DFT results

Mg₃Ti₁₃C₈ (space group Pm3̄m, No. 221), isolated O impurity | r²SCAN | heat of solution of oxygen on the carbon sublattice -7.99 eV | E_sol(O_C) at the solubility limit -1.78 eV | O_C defect relaxation volume ΔV_rel -0.7 Å^3